Relaxed structures from a DFT study of these cases:
- N on Si's site with added H near the interface of pseudomorphic Si0.75Ge0.25 on Si(001)
- N on Si's site near the interface of pseudomorphic Si0.75Ge0.25 on Si(001)

They can include metastable forms and reference structures, such as a clean host or a free molecule. Learned potentials proposed many of the starting structures, and made any amorphous part.

A periodic cell (Ge30HNSi209, charge -2), relaxed in r2SCAN:
241
Lattice="12.174 0 0 0 12.174 0 0 0 32.9198" pbc="T T T"
Si 7.928 0.575 0.698
Si 11.572 1.834 0.701
Si 3.048 3.009 0.715
Si 6.688 4.263 0.697
Ge 10.351 5.453 0.724
Si 1.835 6.661 0.709
Si 5.478 7.902 0.709
Ge 9.131 9.113 0.72
Ge 0.638 10.289 0.695
Si 4.282 11.54 0.714
Ge 0.028 0.004 2.098
Si 3.678 1.186 2.082
Ge 7.321 2.418 2.095
Si 10.979 3.61 2.119
Si 2.42 4.828 2.065
Si 6.116 6.085 2.064
Si 9.763 7.287 2.132
Si 1.24 8.454 2.11
Si 4.869 9.713 2.092
Si 8.492 10.952 2.103
Ge 4.262 5.466 3.45
Si 7.925 6.681 3.45
Si 1.889 0.576 3.472
Si 5.483 1.763 3.475
Si 9.175 2.998 3.495
Si 0.623 4.249 3.469
Si 11.599 7.867 3.49
Si 3.053 9.099 3.469
Si 6.686 10.319 3.47
Ge 10.334 11.53 3.518
Si 7.311 8.485 4.808
Si 2.48 10.931 4.831
Si 9.736 1.203 4.91
Ge 1.244 2.403 4.869
Ge 4.886 3.594 4.888
Ge 8.547 4.849 4.871
Si 0.032 6.051 4.872
Si 3.633 7.289 4.856
Si 11.009 9.674 4.866
Si 6.1 12.136 4.854
Si 7.901 0.586 6.243
Ge 5.499 7.846 6.228
Ge 9.155 9.046 6.221
Si 4.269 11.559 6.211
Si 11.572 1.783 6.26
Si 3.052 3.022 6.305
Si 6.719 4.22 6.28
Si 10.409 5.432 6.258
Si 1.852 6.65 6.251
Ge 0.669 10.313 6.272
Si 3.67 1.173 7.614
Si 7.32 2.392 7.623
Si 11.001 3.603 7.619
Si 9.747 7.212 7.63
Ge 4.889 9.739 7.632
Si 2.473 4.857 7.658
Si 6.095 6.015 7.653
Si 1.289 8.449 7.659
Ge 8.535 10.919 7.657
Si 0.02 12.168 7.655
Si 1.854 0.594 9.003
Si 5.485 1.795 8.973
Si 9.17 2.984 8.96
Si 0.636 4.238 9.001
Si 7.937 6.597 8.982
Ge 11.582 7.882 9.012
Si 10.391 11.541 9.033
Si 4.292 5.422 9.054
Ge 3.108 9.031 9.132
Si 6.71 10.253 9.055
Si 8.493 4.754 10.314
Si 9.741 1.185 10.366
Si 1.285 2.435 10.371
Si 4.948 3.59 10.371
Si 0.038 6.042 10.394
Ge 7.262 8.368 10.448
Si 10.957 9.728 10.416
Si 2.399 10.942 10.384
Ge 6.131 12.148 10.376
Ge 3.866 7.19 10.65
Ge 11.598 1.796 11.741
Si 3.096 3.07 11.742
Si 6.699 4.336 11.709
Ge 10.301 5.481 11.698
Si 7.95 0.615 11.788
Si 1.823 6.661 11.786
Si 9.129 9.114 11.755
Si 0.607 10.324 11.769
Ge 4.223 11.567 11.771
Si 5.748 7.713 12.323
Si 7.328 2.509 13.027
Si 3.625 1.255 13.14
Si 2.574 4.912 13.145
Si 9.541 7.252 13.117
H 7.13 8.149 13.092
Si 1.179 8.492 13.126
Si 8.498 10.935 13.133
Ge 10.987 3.678 13.168
Ge 4.828 9.72 13.226
Si -0.001 12.127 13.152
N 5.806 6.488 13.681
Si 7.472 6.841 14.322
Si 1.819 0.596 14.498
Ge 5.505 1.898 14.482
Si 9.062 3.127 14.492
Si 0.715 4.299 14.492
Si 4.439 5.675 14.464
Ge 11.439 7.909 14.471
Si 10.317 11.562 14.491
Si 2.946 9.131 14.565
Si 6.68 10.422 14.568
Si 8.344 4.999 15.747
Si 4.892 3.779 15.836
Si 6.067 0.057 15.907
Ge 9.684 1.26 15.86
Ge 1.216 2.445 15.891
Ge 12.153 6.08 15.901
Si 3.609 7.33 15.916
Si 7.253 8.576 15.898
Si 10.903 9.769 15.89
Si 2.39 10.974 15.899
Si 3.081 3.118 17.223
Si 10.209 5.5 17.172
Si 4.231 11.596 17.245
Si 7.865 0.636 17.287
Si 11.523 1.859 17.269
Si 6.682 4.293 17.253
Si 1.809 6.727 17.293
Si 5.438 7.967 17.266
Si 9.089 9.149 17.255
Si 0.558 10.379 17.253
Si 12.133 0.029 18.621
Si 3.643 1.268 18.593
Si 7.274 2.471 18.63
Si 10.879 3.702 18.58
Si 2.414 4.893 18.627
Si 6.057 6.121 18.61
Si 9.706 7.317 18.598
Si 1.185 8.56 18.627
Si 4.834 9.781 18.632
Si 8.488 10.975 18.625
Si 0.556 4.289 19.949
Si 1.806 0.648 19.956
Si 5.454 1.848 19.987
Si 9.1 3.067 19.988
Si 4.241 5.504 19.985
Si 7.884 6.719 19.975
Si 11.53 7.928 19.971
Si 3.011 9.166 19.989
Si 6.666 10.372 19.992
Si 10.315 11.585 19.986
Si 9.712 1.237 21.348
Si 1.177 2.464 21.323
Si 4.845 3.675 21.347
Si 8.496 4.894 21.345
Si 12.15 6.106 21.335
Si 3.628 7.33 21.344
Si 7.28 8.54 21.346
Si 10.928 9.753 21.341
Si 2.409 10.996 21.339
Si 6.064 0.023 21.352
Si 7.892 0.624 22.713
Si 11.543 1.84 22.704
Si 3.01 3.063 22.695
Si 6.675 4.275 22.71
Si 10.328 5.493 22.704
Si 1.804 6.711 22.703
Si 5.457 7.928 22.709
Si 9.108 9.144 22.71
Si 0.586 10.367 22.699
Si 4.237 11.584 22.709
Si 12.153 0.013 24.069
Si 3.627 1.237 24.065
Si 7.287 2.449 24.074
Si 10.939 3.665 24.069
Si 2.414 4.884 24.068
Si 6.069 6.1 24.072
Si 9.724 7.316 24.071
Si 1.2 8.538 24.064
Si 4.851 9.754 24.07
Si 8.504 10.969 24.075
Si 1.809 0.616 25.432
Si 5.459 1.834 25.43
Si 9.117 3.048 25.435
Si 0.594 4.268 25.434
Si 4.245 5.482 25.432
Si 7.901 6.699 25.434
Si 11.553 7.921 25.432
Si 3.028 9.137 25.431
Si 6.679 10.354 25.435
Si 10.334 11.572 25.437
Si 6.072 0.005 26.796
Si 9.729 1.223 26.802
Si 1.207 2.441 26.799
Si 4.858 3.656 26.796
Si 8.51 4.871 26.799
Si 12.163 6.093 26.798
Si 3.641 7.309 26.793
Si 7.296 8.525 26.796
Si 10.948 9.744 26.799
Si 2.425 10.963 26.795
Si 7.902 0.606 28.16
Si 11.56 1.826 28.165
Si 3.039 3.041 28.162
Si 6.686 4.254 28.162
Si 10.339 5.472 28.161
Si 1.821 6.694 28.16
Si 5.472 7.906 28.154
Si 9.125 9.129 28.161
Si 0.605 10.346 28.16
Si 4.252 11.563 28.163
Si 3.651 1.215 29.53
Si 7.297 2.427 29.529
Si 10.954 3.648 29.533
Si 2.434 4.867 29.523
Si 6.077 6.079 29.523
Si 9.731 7.296 29.521
Si 1.218 8.519 29.524
Si 4.87 9.73 29.517
Si 8.519 10.954 29.525
Si 0.003 12.171 29.523
Si 1.829 0.597 30.893
Si 5.478 1.813 30.901
Si 9.126 3.027 30.893
Si 0.616 4.251 30.889
Si 4.257 5.466 30.896
Si 7.904 6.683 30.883
Si 11.564 7.895 30.877
Si 3.055 9.113 30.886
Si 6.695 10.335 30.885
Si 10.353 11.561 30.884
Si 8.5 4.852 32.243
Si 0.021 6.081 32.247
Si 7.282 8.501 32.244
Si 10.959 9.722 32.223
Si 2.478 10.945 32.241
Si 9.749 1.204 32.263
Si 1.225 2.423 32.258
Si 4.863 3.638 32.265
Si 3.654 7.289 32.266
Si 6.098 12.154 32.26

A periodic cell (Ge30HNSi209, charge -1, net moment 1 μB), relaxed in r2SCAN:
241
Lattice="12.174 0 0 0 12.174 0 0 0 32.9198" pbc="T T T"
Si 7.93 0.594 0.697
Si 11.572 1.855 0.689
Si 3.048 3.026 0.708
Si 6.688 4.283 0.693
Ge 10.354 5.482 0.71
Si 1.836 6.678 0.702
Si 5.478 7.92 0.706
Ge 9.131 9.134 0.713
Ge 0.638 10.306 0.684
Si 4.279 11.558 0.712
Ge 0.026 0.022 2.078
Si 3.671 1.206 2.076
Ge 7.322 2.44 2.087
Si 10.987 3.642 2.096
Si 2.423 4.846 2.055
Si 6.117 6.105 2.06
Si 9.764 7.312 2.122
Si 1.24 8.473 2.098
Si 4.869 9.731 2.087
Si 8.5 10.972 2.1
Ge 4.26 5.488 3.441
Si 7.928 6.705 3.439
Si 1.876 0.594 3.459
Si 5.478 1.785 3.461
Si 9.188 3.033 3.464
Si 0.625 4.27 3.455
Si 11.599 7.893 3.477
Si 3.049 9.117 3.459
Si 6.689 10.341 3.458
Ge 10.347 11.552 3.511
Si 0.036 6.077 4.848
Si 3.629 7.311 4.846
Si 7.319 8.512 4.795
Si 2.467 10.948 4.813
Si 6.1 12.16 4.835
Si 9.757 1.249 4.872
Ge 1.229 2.42 4.855
Ge 4.878 3.613 4.875
Ge 8.555 4.871 4.851
Si 11.027 9.697 4.863
Si 7.919 0.649 6.177
Si 6.722 4.24 6.25
Si 10.419 5.453 6.233
Si 1.842 6.68 6.24
Ge 5.501 7.877 6.205
Ge 9.165 9.081 6.204
Si 4.257 11.576 6.176
Si 11.569 1.802 6.266
Si 3.037 3.03 6.282
Ge 0.684 10.328 6.293
Si 3.644 1.174 7.582
Si 7.315 2.415 7.593
Si 10.994 3.634 7.619
Si 2.427 4.863 7.618
Si 6.091 6.035 7.611
Si 9.781 7.244 7.598
Ge 4.891 9.773 7.602
Ge 8.58 11.008 7.581
Si 0.024 0.014 7.67
Si 1.321 8.46 7.693
Si 5.475 1.758 8.909
Si 9.156 3.006 8.945
Si 7.944 6.65 8.915
Si 6.729 10.425 8.933
Si 1.862 0.598 9.018
Si 0.621 4.26 9.02
Si 4.264 5.408 8.966
Ge 11.59 7.909 9.029
Si 10.386 11.569 9.042
Ge 3.169 9.053 9.167
Si 4.842 3.533 10.246
Ge 7.405 8.585 10.196
Si 8.518 4.822 10.267
Ge 6.089 0.008 10.394
Si 9.731 1.22 10.37
Si 1.276 2.447 10.379
Si 0.05 6.077 10.426
Si 10.947 9.749 10.437
Si 2.43 10.961 10.423
Ge 3.917 7.107 10.64
Si 6.64 4.237 11.532
Ge 11.59 1.812 11.75
Ge 10.279 5.527 11.737
Si 7.922 0.677 11.779
Si 3.086 3.065 11.76
Si 1.864 6.674 11.831
H 6.968 7.279 11.8
Si 9.082 9.182 11.774
Si 0.613 10.335 11.778
Ge 4.254 11.499 11.856
Si 5.837 6.38 12.168
Ge 4.936 9.424 13.004
Si 3.625 1.238 13.138
Si 7.287 2.551 13.085
Si 9.435 7.294 13.149
Ge 10.995 3.701 13.177
Si 2.616 4.918 13.191
Si 1.191 8.513 13.154
Si 8.455 10.998 13.156
Si 12.17 12.139 13.162
N 5.914 6.286 13.919
Si 1.821 0.596 14.51
Ge 5.47 1.884 14.521
Si 9.079 3.131 14.509
Si 0.726 4.305 14.518
Ge 11.403 7.928 14.471
Si 3.035 9.153 14.508
Si 6.6 10.368 14.496
Si 10.308 11.573 14.496
Si 7.533 6.697 14.595
Si 4.436 5.629 14.666
Si 6.063 0.003 15.894
Ge 9.678 1.255 15.88
Ge 1.213 2.439 15.909
Si 8.424 4.92 15.893
Ge 12.151 6.1 15.905
Si 7.237 8.607 15.925
Si 10.897 9.784 15.903
Si 2.408 10.953 15.882
Si 4.872 3.711 15.95
Si 3.591 7.386 15.957
Si 0.572 10.381 17.248
Si 7.849 0.619 17.287
Si 11.521 1.858 17.287
Si 3.047 3.088 17.296
Si 6.678 4.272 17.326
Si 10.271 5.498 17.257
Si 1.799 6.742 17.314
Si 5.432 7.978 17.303
Si 9.089 9.157 17.271
Si 4.224 11.593 17.252
Si 12.136 0.022 18.629
Si 3.635 1.241 18.634
Si 10.904 3.683 18.633
Si 6.057 6.129 18.644
Si 9.708 7.332 18.629
Si 1.177 8.572 18.645
Si 8.486 10.978 18.643
Si 7.281 2.441 18.667
Si 2.406 4.903 18.652
Si 4.83 9.794 18.658
Si 1.796 0.635 19.986
Si 5.45 1.841 20.015
Si 9.105 3.059 20.017
Si 0.569 4.288 19.992
Si 4.236 5.509 20.008
Si 7.888 6.724 20.002
Si 11.532 7.94 19.998
Si 3.007 9.17 20.009
Si 6.666 10.377 20.012
Si 10.318 11.587 20
Si 6.065 0.023 21.378
Si 9.719 1.234 21.371
Si 1.186 2.458 21.352
Si 4.845 3.677 21.364
Si 8.498 4.895 21.363
Si 12.148 6.114 21.359
Si 3.625 7.336 21.363
Si 7.28 8.547 21.366
Si 10.927 9.763 21.363
Si 2.404 10.992 21.366
Si 7.895 0.628 22.733
Si 11.547 1.843 22.726
Si 3.016 3.065 22.717
Si 6.675 4.28 22.724
Si 10.327 5.499 22.723
Si 1.803 6.717 22.722
Si 5.455 7.934 22.724
Si 9.107 9.152 22.729
Si 0.582 10.37 22.724
Si 4.236 11.587 22.729
Si 12.156 0.019 24.09
Si 3.631 1.241 24.084
Si 7.289 2.455 24.087
Si 10.941 3.671 24.084
Si 2.415 4.889 24.081
Si 6.069 6.106 24.084
Si 9.723 7.323 24.085
Si 1.198 8.543 24.084
Si 4.851 9.759 24.086
Si 8.505 10.975 24.093
Si 1.812 0.625 25.447
Si 5.462 1.841 25.444
Si 9.118 3.057 25.447
Si 0.595 4.277 25.446
Si 4.245 5.491 25.442
Si 7.899 6.708 25.445
Si 11.55 7.928 25.447
Si 3.028 9.145 25.444
Si 6.679 10.362 25.448
Si 10.333 11.581 25.452
Si 6.074 0.015 26.806
Si 9.729 1.233 26.812
Si 1.208 2.451 26.809
Si 4.859 3.666 26.804
Si 8.51 4.881 26.808
Si 12.163 6.101 26.808
Si 3.641 7.318 26.802
Si 7.296 8.534 26.805
Si 10.948 9.753 26.809
Si 2.426 10.973 26.805
Si 7.902 0.618 28.168
Si 11.56 1.839 28.171
Si 3.04 3.053 28.168
Si 6.686 4.266 28.168
Si 10.338 5.484 28.167
Si 1.821 6.706 28.165
Si 5.472 7.918 28.161
Si 9.123 9.141 28.168
Si 0.605 10.359 28.165
Si 4.253 11.575 28.169
Si 0.003 0.01 29.527
Si 3.653 1.228 29.533
Si 7.297 2.44 29.533
Si 10.953 3.661 29.536
Si 2.435 4.881 29.526
Si 6.077 6.092 29.526
Si 9.731 7.309 29.524
Si 1.22 8.533 29.525
Si 4.872 9.743 29.52
Si 8.519 10.968 29.53
Si 1.83 0.612 30.891
Si 5.479 1.827 30.904
Si 9.124 3.044 30.893
Si 0.616 4.267 30.888
Si 4.258 5.481 30.896
Si 7.903 6.7 30.884
Si 11.565 7.913 30.872
Si 3.056 9.127 30.885
Si 6.694 10.351 30.888
Si 10.352 11.578 30.884
Si 8.5 4.871 32.241
Si 0.024 6.102 32.238
Si 7.281 8.518 32.243
Si 10.959 9.738 32.218
Si 2.48 10.961 32.236
Si 9.747 1.222 32.259
Si 1.226 2.44 32.251
Si 4.864 3.655 32.263
Si 3.656 7.305 32.264
Si 6.098 12.17 32.263

A periodic cell (Ge30HNSi209), relaxed in r2SCAN:
241
Lattice="12.174 0 0 0 12.174 0 0 0 32.9198" pbc="T T T"
Si 7.929 0.586 0.693
Si 11.574 1.846 0.689
Si 3.052 3.017 0.707
Si 6.691 4.274 0.693
Ge 10.353 5.465 0.716
Si 1.839 6.673 0.704
Si 5.478 7.913 0.705
Ge 9.13 9.126 0.711
Ge 0.639 10.299 0.683
Si 4.28 11.553 0.711
Ge 0.029 0.015 2.077
Si 3.673 1.199 2.08
Ge 7.322 2.428 2.088
Si 10.98 3.622 2.106
Si 2.425 4.836 2.052
Si 6.118 6.096 2.056
Si 9.763 7.302 2.117
Si 1.242 8.47 2.099
Si 4.868 9.726 2.085
Si 8.495 10.965 2.094
Si 0.627 4.255 3.449
Ge 4.262 5.479 3.437
Si 7.928 6.693 3.436
Si 1.877 0.586 3.462
Si 5.482 1.776 3.466
Si 9.178 3.008 3.48
Si 11.597 7.886 3.47
Si 3.051 9.117 3.461
Si 6.686 10.336 3.457
Ge 10.341 11.55 3.5
Si 0.036 6.065 4.832
Si 3.627 7.303 4.836
Si 7.317 8.503 4.786
Si 11.023 9.699 4.843
Si 2.474 10.949 4.824
Si 6.099 12.149 4.843
Si 9.744 1.218 4.897
Ge 1.224 2.409 4.856
Ge 4.876 3.606 4.875
Ge 8.549 4.859 4.852
Si 7.904 0.61 6.218
Si 10.428 5.431 6.218
Si 1.837 6.67 6.221
Ge 5.501 7.866 6.194
Ge 9.167 9.073 6.184
Si 4.264 11.583 6.199
Si 11.564 1.793 6.271
Si 3.034 3.02 6.278
Si 6.719 4.226 6.255
Ge 0.669 10.333 6.274
Si 3.655 1.189 7.61
Si 7.313 2.404 7.608
Si 10.985 3.624 7.626
Si 2.414 4.854 7.599
Si 6.081 6.031 7.608
Si 9.811 7.239 7.556
Si 1.292 8.458 7.649
Ge 4.882 9.751 7.6
Ge 8.571 10.949 7.623
Si 0.025 0.008 7.669
Si 7.992 6.593 8.86
Si 1.861 0.601 9.023
Si 5.484 1.791 8.953
Si 9.146 3 8.961
Si 0.619 4.248 9.013
Si 4.243 5.394 8.95
Ge 11.594 7.898 9.017
Si 6.689 10.373 8.992
Si 10.391 11.568 9.049
Ge 3.111 9.069 9.114
Ge 7.603 8.53 10.171
Si 4.869 3.592 10.303
Si 8.506 4.819 10.287
Ge 6.11 0.011 10.409
Si 9.737 1.221 10.377
Si 1.281 2.446 10.382
Si 0.022 6.056 10.411
Si 10.998 9.756 10.421
Si 2.43 10.954 10.413
Ge 3.769 7.117 10.538
H 6.728 7.726 11.418
Si 6.587 4.525 11.583
Ge 10.273 5.525 11.731
Si 7.916 0.749 11.789
Ge 11.598 1.816 11.754
Si 3.099 3.036 11.764
Si 1.813 6.639 11.819
Si 9.173 9.216 11.811
Si 0.636 10.332 11.791
Ge 4.28 11.435 11.83
Si 5.622 6.866 12.207
Si 3.648 1.19 13.141
Si 7.263 2.684 13.051
Ge 4.947 9.384 13.105
Ge 10.998 3.706 13.181
Si 2.621 4.9 13.184
Si 9.458 7.296 13.153
Si 1.182 8.487 13.151
Si 8.464 11.044 13.153
Si 0.005 12.141 13.163
N 5.901 6.396 13.905
Si 1.832 0.588 14.511
Ge 5.492 1.897 14.498
Si 9.074 3.142 14.501
Si 0.732 4.304 14.52
Ge 11.411 7.92 14.493
Si 3.01 9.101 14.537
Si 6.654 10.354 14.524
Si 10.321 11.581 14.503
Si 4.449 5.645 14.644
Si 7.539 6.717 14.583
Si 6.07 0.013 15.882
Ge 9.68 1.265 15.874
Ge 1.223 2.436 15.906
Si 4.882 3.719 15.929
Si 8.426 4.928 15.883
Ge 12.158 6.089 15.918
Si 10.904 9.786 15.908
Si 2.423 10.948 15.881
Si 3.593 7.355 15.984
Si 7.268 8.596 15.953
Si 0.583 10.373 17.247
Si 4.237 11.594 17.247
Si 7.859 0.614 17.282
Si 11.527 1.859 17.282
Si 3.058 3.097 17.285
Si 6.682 4.276 17.316
Si 10.27 5.5 17.259
Si 1.796 6.732 17.336
Si 5.442 7.976 17.31
Si 9.111 9.158 17.293
Si 12.146 0.022 18.622
Si 3.644 1.247 18.624
Si 10.906 3.681 18.631
Si 6.063 6.125 18.647
Si 9.719 7.327 18.641
Si 7.284 2.44 18.657
Si 2.41 4.894 18.662
Si 1.182 8.57 18.654
Si 4.84 9.795 18.659
Si 8.495 10.981 18.651
Si 1.805 0.637 19.979
Si 5.457 1.84 20.011
Si 9.108 3.053 20.012
Si 0.57 4.283 19.996
Si 4.242 5.505 20.012
Si 7.893 6.72 20.006
Si 11.54 7.936 20.009
Si 3.015 9.171 20.01
Si 6.674 10.376 20.016
Si 10.33 11.585 20
Si 6.071 0.023 21.378
Si 9.726 1.231 21.37
Si 1.19 2.454 21.352
Si 4.851 3.672 21.365
Si 8.503 4.888 21.363
Si 12.156 6.108 21.364
Si 3.632 7.335 21.364
Si 7.286 8.544 21.369
Si 10.932 9.761 21.367
Si 2.411 10.994 21.364
Si 7.901 0.624 22.732
Si 11.552 1.839 22.727
Si 3.021 3.06 22.717
Si 6.68 4.275 22.726
Si 10.332 5.493 22.724
Si 1.81 6.714 22.724
Si 5.461 7.931 22.726
Si 9.112 9.148 22.731
Si 0.59 10.369 22.724
Si 4.242 11.585 22.728
Si 12.16 0.015 24.091
Si 3.636 1.237 24.085
Si 7.295 2.45 24.088
Si 10.946 3.667 24.086
Si 2.421 4.885 24.082
Si 6.074 6.102 24.085
Si 9.727 7.318 24.086
Si 1.204 8.54 24.084
Si 4.855 9.756 24.086
Si 8.509 10.972 24.094
Si 1.816 0.621 25.448
Si 5.467 1.837 25.444
Si 9.123 3.052 25.448
Si 0.6 4.272 25.446
Si 4.251 5.486 25.443
Si 7.904 6.703 25.446
Si 11.555 7.923 25.446
Si 3.033 9.141 25.445
Si 6.683 10.357 25.449
Si 10.338 11.576 25.453
Si 6.077 0.01 26.807
Si 9.734 1.228 26.813
Si 1.212 2.447 26.809
Si 4.864 3.66 26.805
Si 8.514 4.875 26.808
Si 12.168 6.097 26.808
Si 3.645 7.313 26.802
Si 7.3 8.529 26.806
Si 10.951 9.747 26.81
Si 2.43 10.967 26.806
Si 7.906 0.612 28.168
Si 11.564 1.833 28.172
Si 3.044 3.048 28.168
Si 6.69 4.261 28.169
Si 10.343 5.478 28.168
Si 1.825 6.701 28.166
Si 5.476 7.912 28.161
Si 9.127 9.134 28.169
Si 0.608 10.352 28.167
Si 4.256 11.57 28.17
Si 0.006 0.004 29.527
Si 3.655 1.223 29.533
Si 7.3 2.434 29.532
Si 10.957 3.656 29.537
Si 2.438 4.875 29.526
Si 6.08 6.085 29.526
Si 9.733 7.302 29.525
Si 1.222 8.526 29.527
Si 4.874 9.737 29.52
Si 8.521 10.961 29.529
Si 1.832 0.606 30.891
Si 5.481 1.821 30.901
Si 9.128 3.037 30.892
Si 0.62 4.261 30.889
Si 4.261 5.475 30.897
Si 7.906 6.692 30.884
Si 11.566 7.904 30.876
Si 3.058 9.121 30.886
Si 6.695 10.345 30.886
Si 10.354 11.57 30.884
Si 8.502 4.862 32.24
Si 0.024 6.091 32.244
Si 7.281 8.511 32.241
Si 10.959 9.73 32.218
Si 2.481 10.956 32.236
Si 9.749 1.214 32.258
Si 1.228 2.433 32.252
Si 4.867 3.647 32.263
Si 3.657 7.299 32.263
Si 6.098 12.164 32.26
